{"formula": "MgHf2Zr", "sg": "P4mm", "case": "In substituting for Mg, 1 in 9", "xc": "PET-OMAD-S (machine-learned potential)", "substitution energy [eV]": -0.99}
{"formula": "Cd7SSe2Te4", "sg": "Cm, no. 8", "case": "In on the Cd site (site 4 of 7), 1-in-14 replacement", "xc": "PET-OMat-S (machine-learned potential)", "substitution energy [eV]": 0.53}
{"formula": "ordered Sc0.625Al0.375N", "sg": "P2/m, no. 10", "case": "C on the N site (site 2 of 4), 1-in-16 replacement", "xc": "hybrid DFT (HSE06)", "remark": "doubtful: it includes the strain energy of another functional's geometry", "substitution energy [eV]": 4.59}
{"formula": "Nb5Ge3", "sg": "Fmmm", "case": "Ir substituting for Ge (10-fold site), 1 in 12", "xc": "vdW-DF3-opt1", "remark": "doubtful: it includes the strain energy of another functional's geometry", "substitution energy [eV]": 0.70}